First-principles data

compound & space group & case & theory & result \\
\hline
trigonal SbTe & P$\bar{3}$m1, #164 & - & HSE06+D3(BJ) & calculated E$_{LUMO}$ − E$_{HOMO}$ 0.018 eV \\
stannite-type CZTSe & - & substitutional Ge impurity at the Se site (GeSe), dopant: Ge, 12.5% & hybrid DFT (HSE06) & calculated E$_{LUMO}$ − E$_{HOMO}$ 0.000 eV \\
cubic barium disilicide & - & substitutional Sr impurity at the Ba site (SrBa), 1/16 substitution & rev-vdW-DF2 & calculated E$_{LUMO}$ − E$_{HOMO}$ 0.053 eV \\
scheelite-type calcium molybdate & - & substitutional Co impurity at the Mo site (CoMo), 1/4 substitution & HISS & calculated E$_{LUMO}$ − E$_{HOMO}$ 2.670 eV; total magnetic moment per cell 3 μ_B; maximum local spin moment 2.037 μ_B \\
Ta2Nb5N7 & P-6m2 & P substituting for N (site 3 of 4), 4.76% P & hybrid DFT (HSE06) & calculated E$_{LUMO}$ − E$_{HOMO}$ 0.000 eV \\
triclinic Sb$_{6}$Se$_{4}$Te$_{5}$ & P$\bar{1}$, #2 & - & r2SCAN+D3(BJ) & calculated E$_{LUMO}$ − E$_{HOMO}$ 0.021 eV \\
monoclinic La$_{3}$AgO$_{6}$ & P2/m, #10 & - & hybrid DFT (HSE06) & calculated E$_{LUMO}$ − E$_{HOMO}$ 2.440 eV \\
orthorhombic ordered Cd$_{0.6}$Hg$_{0.4}$Se & Imm2, #44 & - & DFT (PBEsol) & calculated E$_{LUMO}$ − E$_{HOMO}$ 0.000 eV \\